DFT results

With scalar-relativistic CCSD(T), we obtain for the S + W system (two neutral atoms in free space) (spin treatment: unrestricted, state: lowest found) (remark: less sure, as one determinant describes the pair poorly; unlike r2SCAN's) a net number of unpaired electrons at 1.8 Å of 2 and a net number of unpaired electrons at 2 Å of 2.
With B2GP-PLYP-D3(BJ)//ωB97X-D3(BJ), we obtain for gaseous CF3OO (name: trifluoromethylperoxyl radical) (remark: not checked against measurements) a vertical IE of 12.08 eV, an IP_ad (cation is a complex of weakly interacting fragments) of 10.31 eV, a VEA of 1.61 eV and a VDE of the anion of 3.12 eV.
Calculations on the aqueous cleavage of the Si-N bond of Si(NH2)2F-NHSiH3 (a cluster model of silicon nitride) by water (helped by NH4⁺) (3 additional explicit water molecules, 1 M etchant, associative mechanism) with LC-ωPBE-D3(BJ)/SMD//B3LYP-D4 (remark: this method missed its lab check) yield a G_rel of the 3rd intermediate (adduct, T = 25 °C, zero at isolated reactants) of -22.5 kJ/mol, a G(TS4) − G(separated reactants) for H transfer at 25 °C of -17.2 kJ/mol, a ΔG_IM4 relative to the sum of the isolated reactants (adduct, T = 25 °C) of -26.5 kJ/mol, a Gibbs energy of the fifth transition state relative to the separated reactants (Si-O forms and H transfer, 25 °C) of 3.1 kJ/mol, a relative Gibbs energy of intermediate 5 (adduct, 25 °C, separated reactants = 0) of -42.3 kJ/mol and a Gibbs energy of the sixth transition state relative to the separated reactants (2 H transfers, 25 °C) of -20.6 kJ/mol.
Calculations on [TeOF2(OH)3]⁻ + HF = [TeOF3(OH)2]⁻ + H2O (aqueous) with r²SCAN-D4/SMD//B3LYP-D4 with no outer waters (remark: not checked against measurements, and ωB97M-V/SMD's mean absolute error on binding constants is 8.1 log units) yield a logarithmic equilibrium constant log K at 25 °C of 4.7.
Calculations on a silicon atom occupying a hafnium lattice site (SiHf) in ordered Hf0.5Zr0.5O2 in Pc (polar orthorhombic phase, Hf and Zr in alternate (001) planes, charge 0, C1 symmetry, local vibrational mode: the 2nd highest of 3) with r2SCAN meta-GGA (remark: its lab check passed, but had no case like this; the structure may be metastable in r2SCAN) yield a vibrational frequency in the harmonic approximation of 931 cm⁻¹, a harmonic frequency with the defect's ²⁸Si replaced by ³⁰Si of 919 cm⁻¹ and a harmonic wavenumber after ¹⁶O → ¹⁸O isotopic substitution of one oxygen atom 1.63 Å from the defect's silicon of 909 cm⁻¹.
With ωB97X-D3(BJ), we obtain for gaseous Ru(CH3O)Cp(CO)2 a permanent electric dipole moment (μ) of 3.66 D.
With optB88-vdW//rev-vdW-DF2, we obtain for the (131) surface of ZrSi2 in Cmcm (outer planes as cut: Zr/Si/Si/Zr at depths of 0.0/0.1/1.9/2.0 Å, axes: 3.7 × 14.8 × 3.7 Å) (remark: not checked against measurements) a γ_surf (at mid-range chemical potentials) of 2.2 J m-2.
Calculations on the reaction H* → H(g) (desorption of a radical) at a surface P atom on H-capped GaP(001)-2×2 (one H atom per surface dimer, 1.18 nm² supercell) with RPBE//r²SCAN+rVV10 (remark: not checked against measurements) yield an energy change on desorption of 3.25 eV.
With RPBE//rev-vdW-DF2, we obtain for Al3 Zr1 (103) in I4/mmm (outer planes as cut: Al/Al/Zr/Al at depths of 0.0/0.4/0.8/1.2 Å, axes: 4.0 × 4.0 × 17.3 Å) (remark: not checked against measurements) a γ_surf (at mid-range chemical potentials) of 1.9 J m-2.
Calculations on the first intermediate in the aqueous cleavage of the In-O bond of In(OH)2(H2O)-OSn(OH)3 (a cluster model of an oxide of In, Ga, Zn or Sn, such as IGZO or ITO) by H2O2 (keeping its O-O bond) (3 further explicit waters, etchant at 1 mol/L, a path on which the metal first binds the new group; at this point: with the bond whole and a new group other than water on the metal) with ωB97M-V/SMD//B3LYP-D4 yield an In-O WBO (bond to leaving group) of 0.35, an IAO net charge q(In) of the central atom of 1.58 e and an IAO charge on the leaving O of -0.87 e.
With HSE06 on r²SCAN geometries, we obtain for an O atom (bonded to 3 In; 2.91 Å from the defect) at an O vacancy holding one H (charge +1; as H on metal; the missing O was bonded to 3 In and 1 Ga; nearest metals Ga at 1.9 Å, In at 2.2 Å, In at 2.4 Å, In at 2.6 Å and Zn at 3.3 Å) in underdense amorphous InGaZnO4 of density 5.53 g/cm³ (remark: such values missed their lab check; a learned potential made the glass; includes a lasting rearrangement of the glass) a ¹⁷O quadrupolar coupling constant C_Q of 5.38 MHz.
Calculations on a Si vacancy near the interface of HfO2/SiO2 on Si0.75Ge0.25(001) strained to Si (7.3 Å into the Si0.75Ge0.25 from interface 1, the upper (001) face of Si0.75Ge0.25 against SiO2, at a site bonded to 2 Ge + 2 Si) with HSE06 hybrid DFT (remark: one site in one model; this method missed its lab check) yield an A_iso(29Si) of the atom with the highest spin population, q = 0 of -160.4 MHz.
Calculations on a t-HfO2 (001) slab in vacuum (P42/nmc, 4 cation layers) (lattice allowed to relax in the film plane, areas evaluated as cut, nothing adsorbed, axes of the 3.6 × 3.6 × 5.2 Å cell) with one-shot HSE06 on r²SCAN+rVV10 orbitals and geometries (remark: not checked against measurements; the film left that phase as it relaxed, and what it became depends on the search; the k-mesh can miss a band edge) yield an ionisation energy (mean of both faces) of 9.36 eV, a mean electron affinity of the two faces of 3.27 eV and a calculated energy band gap (counting any surface states) of 6.1 eV.
Calculations on Y3Pd2Si3 in Cmcm (r2SCAN structure, axes a < b < c) with GGA-PBEsol yield an a-axis ρ₀λ figure of merit in the constant-mean-free-path approximation of 24.9 ×10⁻¹⁶ Ω m², a ρλ along the b axis at constant λ of 25.3 ×10⁻¹⁶ Ω m², a c-axis ρ₀λ figure of merit in the constant-mean-free-path approximation of 69.8 ×10⁻¹⁶ Ω m² and a ρλ (constant λ, from direction-averaged σ) of 31.9 ×10⁻¹⁶ Ω m².
Calculations on a single Ru adatom on Cu(111) with 0.25 ML Ir substituted into the top layer with GGA-PBEsol (remark: the same calculation in r2SCAN+rVV10 missed its lab check on metal adatoms; the added element's arrangement is assumed) yield an adsorption energy relative to the free atom (negative = bound) of -4.649 eV.
Calculations on gaseous Mo(C2H4)(CO) (name: carbonyl(ethylene)molybdenum) with ωB97M-V//ωB97X-D3(BJ) (remark: a ground state's spin is unsure) yield a ΔE_relax (cation, neutral geometry → cation geometry) of -0.59 eV and a negative-ion energy change on relaxing from the neutral's geometry of -0.11 eV.